First-principles data

Mn2CoPtNi8 (P2/m), Al substituting for Ni (site 2 of 5), 12.5% Al by HISS (remark: doubtful: the cell isn't fully relaxed) -> DOS near EF (about ±0.4 eV) 0.279 states/eV per atom, spin polarization ratio near the Fermi energy -22.26 %, net spin magnetic moment per cell 16.81 μ_B, largest local magnetic moment (spin contribution) 4.279 μ_B
WN2 (P6422), (10-11) surface, 11.9 Å film by HSE -> IP 5.15 eV
Ag4In5 (#12) by LDA -> computed band gap 0.00 eV
K2PbMoWO8 (#160) by HSE -> ρ_calc 5.133 g/cm3, mean nearest-neighbour distance 1.955 Å, a-axis lattice constant 6.097 Å, cell parameter along the c axis 20.90 Å, average bond length from Mo to its 4 closest atoms 1.760 Å, average bond length from W to its 4 closest atoms 1.781 Å
PbSnSe2 (#2), neutral antisite lead on the tin sublattice (Pb_Sn) (site 1 of 2), 24-atom cell, from the pure elements by TM (remark: doubtful: it includes the strain energy of another functional's geometry) -> defect formation energy -0.17 eV
Ba2InReO6 (Fm-3m), Hg substituting for In, 1 in 4 by HSE (remark: doubtful) -> DOS near EF (about ±0.4 eV) 0.005 states/eV per atom, net spin magnetic moment per cell 7 μ_B, largest local magnetic moment (spin contribution) 1.103 μ_B
ZnGeO3 (#62), substitutional silver on the germanium site (Ag_Ge), 1 in 8 by GGA-PBEsol -> net spin magnetic moment per cell 1 μ_B, largest local magnetic moment (spin contribution) 0.296 μ_B
Ag5Cu (P-3m1) by EAM (force field) -> cell volume per atom 16.4 A^3/atom
Cd2HgSe3 (#146), neutral antisite cadmium on the mercury sublattice (Cd_Hg) (site 2 of 2), 24-atom cell, from the pure elements by LDA (remark: doubtful: it includes the strain energy of another functional's geometry) -> defect formation energy -0.66 eV
TaNbW4Mo2 (#115), substitutional zirconium on the tungsten site (Zr_W) (site 1 of 3), 12.5% Zr by HSE -> DOS near EF (about ±0.4 eV) 0.473 states/eV per atom
Rb2Li2ZrTe4 (#5), neutral vacancy on the tellurium sublattice (V_Te), 36-atom cell by DD-RSH-CAM -> computed energy gap between occupied and unoccupied states 1.973 eV
Bi2Si3O9 (#176) by SCAN0 -> computed largest eigenvalue gap in the neighborhood of the Fermi level 5.852 eV, computed energy gap between occupied and unoccupied states 5.852 eV
BaTiO3 (Amm2), Sn substituting for Ti, 1 in 8 by Hartree-Fock -> computed largest eigenvalue gap in the neighborhood of the Fermi level 12.77 eV, computed energy gap between occupied and unoccupied states 12.77 eV; vs measured: undoped BaTiO3 (tetragonal, P4mm): band gap = 3.2 eV
(10-11)-oriented Ir2PdSn4 surface (#166), 3.6 Å film by SevenNet-l3i5 (machine-learned potential) -> surface formation energy 0.64 J/m^2
Fr4Mg2Se3S (#8) by HSE -> average bond length from S to its 2 closest atoms 2.472 Å, average bond length from Se to its 2 closest atoms 2.613 Å
Hg3CdSeSTe2 (#6) by HSE -> computed band gap 0.00 eV
MoCoNiSi3 (#6) by MACE-MPA-0 (machine-learned potential) -> transverse acoustic velocity vT in polycrystalline form 3.072 km/s, Debye temperature (elastic) 429.1 K
In2Ga2TeS3 (#42) by MS1 -> cell volume per atom 26.3 A^3/atom
Pb2CdTe3 (Immm) by GGA-PBEsol -> DOS near EF (about ±0.4 eV) 0.201 states/eV per atom, G_VRH 21.54 GPa, isotropic Young's modulus in the Voigt–Reuss–Hill (VRH) scheme 56.08 GPa, VRH Poisson's ratio 0.302, longitudinal sound speed in the polycrystalline material 3.070 km/s, transverse acoustic velocity vT in polycrystalline form 1.635 km/s
Sc4C2SbP (#187), neutral interstitial antimony (Sb_i), 32-atom cell by r²SCAN -> largest displacement of a host atom 2.073 Å
HfTi2GeO8 (#6), neutral antisite hafnium on the titanium sublattice (Hf_Ti) (site 2 of 2), 24-atom cell by DD-PBE0 -> computed largest eigenvalue gap in the neighborhood of the Fermi level 5.902 eV, computed energy gap between occupied and unoccupied states 5.902 eV
Cs2SrSn2Se4 (C2/m), neutral Se vacancy (7-fold site), 27-atom cell, from the pure elements by r2SCAN+D3(BJ)-ATM -> defect formation energy 2.90 eV
Zn2AgF5 (#63) by GGA-PBEsol (remark: doubtful) -> low-frequency dielectric constant 8.7
InSb (#156), substitutional rhenium on the indium site (Re_In), 1 in 18 by r2SCAN+D3(BJ)-ATM (remark: doubtful: the moment doesn't fit the electron count, so bands are partly filled on this k-mesh) -> net spin magnetic moment per cell 0.750 μ_B, largest local magnetic moment (spin contribution) 0.437 μ_B
Ag3TeS3F (#160) by HSE -> strong-absorption onset (α = 10 μm⁻¹) 2.958 eV, reflectance R at λ = 589 nm 17.07 %, refractive index at 589 nm 2.408, imaginary part of the refractive index at 589 nm 0.000, refractive index at 193 nm 2.078, imaginary part of the refractive index at 193 nm 0.939
CaFeO2Cl (C2/m), neutral Ca-on-Fe antisite, 30-atom cell, from the pure elements by HSE (remark: not the ground state; doubtful: it includes the strain energy of another functional's geometry) -> defect formation energy -0.48 eV
PtCu2Al2 (#156) by GGA-PBEsol -> cell volume per atom 14.5 A^3/atom
vacancy-ordered double perovskite Cs2TeBr6, substitutional iodine on the bromine site (I_Br), 1 in 24 by r²SCAN -> a-axis lattice constant 11.11 Å, mean distance between the dopant and the closest atom 2.917 Å, change in average atomic volume 1.174 %
(010)-oriented In2Au2Sn surface (#11), 9.4 Å film by r²SCAN -> work function φ 4.43 eV
SrRuIr2Ga4 (#166), substitutional gold on the ruthenium site (Au_Ru), 1 in 4 by MACE-MPA-0 (machine-learned potential) -> substitutional energy 0.65 eV
BaPd2Sb2, (100) film, about 7 Å thick, with Ni for the outermost Pd by vdW-DF3-opt1 -> work function φ 3.79 eV
MgY4Rh5 (#123), substitutional hafnium on the yttrium site (Hf_Y) (14-fold site), 1 in 16 by vdW-DF2 -> DOS near EF (about ±0.4 eV) 0.464 states/eV per atom